Computed values

- reactant-side complex along the gas-phase abstraction path from WOCl4 + SiH3 to WOCl3 + SiH3Cl, spin multiplicity 2: PBE0-D3(BJ)//ωB97X-D3(BJ) (remark: not checked against measurements; strong spin-orbit coupling is left out) H(298 K) − ΣH(free reactants, 298 K) -14.9 kJ/mol